Computed values

[HSE06, with r²SCAN's spin-orbit correction] Ag2 O4 Si1 Zn1 [Pc]: calculated band gap in the photodiode = 2.17 eV
[r²SCAN] Al3 Zr5 [I4/mcm] (remark: the magnetic order is undecided): net magnetic moment = 0.32 μB/atom
[a learned potential, harmonic, on a structure that the potential relaxed and DFT didn't] As1 Pd5 Y1 [P4/mmm]: lowest optical phonon at Γ (negative if imaginary) by a learned potential = 100 cm⁻¹, highest phonon at Γ without the LO shift by a learned potential = 238 cm⁻¹, lowest phonon among the waves that double the cell (negative if imaginary) by a learned potential = 46 cm⁻¹, most imaginary phonon (negative, or 0 if there is none) by a learned potential = 0 cm⁻¹, top of the phonon spectrum by a learned potential = 253 cm⁻¹, mean phonon frequency by a learned potential = 150 cm⁻¹
[HSEsol] Ag2 Be1 Si1 Te4 [I4̄]: volume = 27.1 Å³/atom
[r²SCAN+rVV10] ZB InAs, (311) surface: surface energy = 0.85 J/m2; vs observed: InAs (F-43m): surface energy = 0.43 J/m² (single crystal, (110) face, indentation)
[r²SCAN] Ni1 Pr3 Sn7 [Amm2]: density = 7.60 g/cm³, energy above competing phases = 13 meV/atom, states at Fermi level = 0.37 per eV per atom
[DD-r²SCANH with spin-orbit coupling] N2 O1 Zr2 [Ibca]: calculated band gap = 2.93 eV
[evGW0] LiBeAs [P4/nmm]: calculated band gap = 2.12 eV
[r²SCAN] FeIr8 [I4/mmm]: shear modulus = 205 GPa, Young's modulus = 512 GPa
[G0W0@HSE06 with spin-orbit coupling] Sc2OsPd [Fm-3m]: inversion energy by G0W0 (negative if inverted) = -0.31 eV, margin of the class by G0W0 = 0.31 eV
[r²SCAN] In1 La3 Te2 [C2/m]: formation energy = -1.42 eV/atom
[QSGW with the vertex] K2NiF4-type Ba₂SnO₄: band gap by QSGW with the vertex = 5.60 eV, least direct gap by QSGW with the vertex = 5.97 eV
[r²SCAN] Cr2 Hg1 O4 [Fd3̄m]: calculated least direct gap = 1.67 eV
[r²SCAN+rVV10] Sr4Cu2O7 [Cmmm], (010) surface: surface energy = 0.76 J/m2
[linear response in r²SCAN] Ca1 In1 Pd1 [Pnma]: electron-phonon coupling λ = 0.297
[r²SCAN] O7 Se1 Te2 [Pmn2₁]: volume = 15.7 Å³/atom
[r²SCAN] B2 Co3 [P4/mbm]: volume = 8.3 Å³/atom
[r²SCAN+U] Cu3VO6 [Cmc21]: shear modulus = 32 GPa, Young's modulus = 82 GPa
[HSE06] CaSn4Te5 [I4/mmm]: calculated least direct gap = 0.56 eV, density = 5.92 g/cm³, energy above competing phases = 10 meV/atom
[r²SCAN] C1 O1 Ti2 [I4₁/amd]: formation energy = -1.92 eV/atom
[revTPSS] Ag2 K3 [C2/c]: density = 2.88 g/cm³, states at Fermi level = 0.36 per eV per atom
[PBEsol, at 300 K with vibrations] double perovskite La₂NiTiO₆: volume at 300 K with vibrations by PBEsol = 11.95 Å³ per atom
[r²SCAN+rVV10] Bi8 Te3 [R3̄m]: net magnetic moment = 0.00 μB/atom
[r²SCAN, for the best-conducting or the mean polarisation] Tm1 Zn3 [Pnma] (remark: above a zero of ε1 at 0.88 eV that is too damped to count): energy of the lowest plasmon for the best-conducting or the mean polarisation = 13.76 eV
[strained cells' levels (r²SCAN, without spin-orbit coupling)] O14 Ra1 Ta8 [Pbam]: holes' deformation potential = 1.4 eV
[r²SCAN] Hf5ZnSb2 [I4/mcm]: calculated band gap = 0.00 eV
[r²SCAN] Ba1 Pd2 Zn2 [I4/mmm]: net magnetic moment = 0.00 μB/atom
[r²SCAN] Cu2 Ga1 Sc3 [P3̄m1], (0001) surface: surface energy = 1.43 J/m2
[r²SCAN] Cu2 Li3 Zn4 [P3̄m1]: bulk modulus = 73 GPa
[r²SCAN] Mg2 S3 Zn1 [Cmc2₁], temperature: 300: lattice thermal conductivity along c at 300 K by the Boltzmann equation in r2SCAN = 15.87 W/(m K)
[DD-r²SCANH with spin-orbit coupling] MgZrO3 [R3c]: excess of the least direct gap over the band gap by DD-r2SCANH = 0.00 eV
[r²SCAN] NiTaO4 [P2/c], (110) surface: ionization energy = 6.59 eV